crystal & case & method & remark & trap-limited defect diffusivity at 100 °C as log10(D in cm²/s), E_F at the CBM, trapping in charge state -1 & trap-limited defect diffusivity at 200 °C as log10(D in cm²/s), E_F at the CBM, trapping in charge state -1 & trap-limited defect diffusivity at 300 °C as log10(D in cm²/s), E_F at the CBM, trapping in charge state -1 & trap-limited defect diffusivity at 400 °C as log10(D in cm²/s), E_F at the CBM, trapping in charge state -1 \\
\hline
interstitial hydrogen in low-density amorphous InGaZnO4 (5.24 g/cm³) & 168-atom model no. 7 & r2SCAN + transition-state theory & a learned potential made the glass; the activation energy is too high, to judge by measurements & -18.9 & -15.2 & -12.8 & -11.1 \\